Calculated properties

tetragonal Zr2IrGe2 (#127) | r2SCAN | CIELAB lightness L* 75 | a* value -1 | b* coordinate in CIELAB colour space 2 | C* value in CIELAB color space 2